With vdW-DF-cx, we obtain for B1 HfC a D(E) averaged from about 0.2 eV below to about 0.2 eV above EF of 0.142 states/eV per atom.

Calculations on rhombohedral ordered HgS₀.₇₅Se₀.₂₅ (R3̄m, No. 166) (at p = 1.5 GPa) with DFT (PBE) yield a V/N of 21.9 Å³ per atom.

With DFT (r2SCAN), we obtain for monoclinic Zn₄ScNaP₄ (P2/m, No. 10) a bulk modulus B0 of 77 GPa.

With MACE-MPA-0 (machine-learned potential), we obtain for In2GaAs2Sb (P-3m1) a formation enthalpy of -0.02 eV per atom.

Calculations on hexagonal GaB₅N₆ (P6̄2m, No. 189) with r²SCAN+D3(BJ) yield a V/N of 9.6 Å³ per atom.

Calculations on tetragonal ScPO₄ (I4̄, No. 82) (+2.4% biaxial (001) strain at constant perpendicular cell length) with PET-OMAD-S (machine-learned potential) (remark: without LO-TO splitting) yield a top zone-centre optical mode of 1006 cm^-1.

With PBE+D3(BJ), we obtain for tetragonal InLiO₂ (P4/nmm, No. 129) (+0.75% biaxial strain parallel to (001)) a V/N of 11.7 Å³ per atom.

Calculations on tetragonal Hf₂SrBaO₆ (P4/mmm, No. 123) with DFT (PBE) (remark: doubtful) yield a hole effective mass (harmonic mean over directions) of 1.272 m_0.

Calculations on trigonal Nb₃CP₂ (P3̄m1, No. 164) with MACE-MPA-0 (machine-learned potential) yield a lowest q = 0 optical phonon frequency ν_opt (minus sign if imaginary) of 38.11 cm^-1.

With PBE+U, we obtain for LiNiAs2O7 (P21) a largest on-site spin moment of 1.430 Bohr magnetons.

With Stillinger-Weber (force field), we obtain for CdZn4S4Se (R3m) (-2.4% uniaxial strain along [11-20]) a V/N of 21.2 Å³ per atom.

With DFT (r2SCAN), we obtain for cubic TiSiO₄ (F4̄3m, No. 216) an effective mass of electrons of 3.75 m_0.

With DFT (PBE), we obtain for orthorhombic Sn₂Ni₂TiHf (Pmn2₁, No. 31) (+3% biaxial strain parallel to (100)) a V/N of 19.1 Å³ per atom.

With DFT (r2SCAN), we obtain for orthorhombic W₃GeSi₅ (Fmm2, No. 42) ([001] axis strained by -3%, remaining dimensions unchanged) a calculated bandgap of 0.00 eV.

Calculations on tetragonal ZrBa₂S₄ (I4/mmm, No. 139) (+1% biaxial (001) strain at constant perpendicular cell length) with DFT (PBEsol) yield a calculated lowest direct bandgap of 0.658 eV.

With DFT (PBEsol), we obtain for monoclinic Ge₃Si₃C (Cm, No. 8) (under uniaxial strain of +1% in the [001] direction) a unit-cell parameter a of 12.30 Å, a b of 3.670 Å, a cell length c of 11.29 Å, a calculated density of 4.116 g/cm^3, a mean nearest-neighbour distance of 2.142 Å and a minimum first-shell distance around Si of 1.920 Å.

With PET-OMat-S (machine-learned potential), we obtain for VTi3Si3Ge (Pm) a bulk modulus B0 of 144 GPa.

Calculations on rhombohedral NbSe₂ (R3̄m, No. 166) with PBE+D3(BJ) yield a calculated density of 6.517 g/cm^3, a mean nearest-neighbour distance of 2.597 Å, a unit-cell parameter a of 3.415 Å, a cell length c of 18.98 Å and an average Nb-site bond length (6 nearest neighbors) of 2.597 Å. Experimentally, NbSe2 (P63/mmc) has a density of 6.3 g/cm³.

With DFT (LDA), we obtain for monoclinic ordered Si₀.₅Ge₀.₅ (Cm, No. 8) (under uniaxial strain of +1.2% in the [010] direction) an effective mass of electrons of 0.26 m_0.

Calculations on trigonal ZnS (P3m1, No. 156) (-3.6% biaxial (0001) strain at constant perpendicular cell length) with Stillinger-Weber (force field) yield an E_strained − E_unstrained of 45.08 meV per atom and an average of the two in-plane principal stresses (tension taken as positive) of -13.43 GPa.

Calculations on tetragonal MgSnO₂ (P4mm, No. 99) with DFT (PBEsol) (remark: doubtful) yield a hole effective mass (harmonic mean over directions) of 1.635 m_0.

Calculations on orthorhombic Co₇Fe₃ (Amm2, No. 38) with SevenNet-0 (machine-learned potential) (remark: without LO-TO splitting) yield a top zone-centre optical mode of 284 cm^-1.

With DFT (PBEsol), we obtain for Li2TaNbO6 (P4/m) a formation enthalpy of -2.64 eV per atom.

With MACE-MPA-0 (machine-learned potential), we obtain for orthorhombic Sn₈CuPd (C222, No. 21) a Hill shear modulus of 12.29 GPa and a VRH Young's modulus of 34.13 GPa.

Calculations on BaMg2P2 (P-3m1) (+2.25% biaxial strain in the (0001) plane, other dimensions held) with DFT (PBEsol) yield a lowest q = 0 optical phonon frequency ν_opt (minus sign if imaginary) of 100.8 cm^-1, a one-third of the trace of the high-frequency dielectric tensor of 8.504 and a direction-averaged n(0) of 2.916.

With DFT (LDA), we obtain for Ga3Al2Sb3As2 (R3m) a formation enthalpy of -0.20 eV per atom.

Calculations on orthorhombic ReY₃B₇ (Cmcm, No. 63) (-0.8% biaxial strain parallel to (001)) with DFT (PBEsol) yield an E_strained − E_unstrained of 1.968 meV per atom and an average of the two in-plane principal stresses (tension taken as positive) of -3.225 GPa.

With DFT (LDA), we obtain for trigonal CdPt₂Se₃ (P3̄m1, No. 164) a calculated density of 10.24 g/cm^3, a mean nearest-neighbour distance of 2.509 Å, a unit-cell parameter a of 7.353 Å, a cell length c of 5.123 Å and an average Cd-site bond length (6 nearest neighbors) of 2.838 Å.

Calculations on monoclinic Al₂Se₃ (Cc, No. 9) with GW (G₀W₀@PBE) yield a calculated bandgap of 3.17 eV. In experiments on Al2Se3 (Cc), the band gap is 3.1 eV (α, monoclinic).

With rev-vdW-DF2, we obtain for Co2PBr (P-6m2) a V/N of 18.2 Å³ per atom.

Calculations on a sheet of NiCl2 with DFT (LDA) (remark: without LO-TO splitting) yield a top zone-centre optical mode of 275 cm^-1.

With DFT (PBEsol), we obtain for rhombohedral GaZnAg₂Li₄ (R3m, No. 160) a D(E) averaged from about 0.2 eV below to about 0.2 eV above EF of 0.312 states/eV per atom.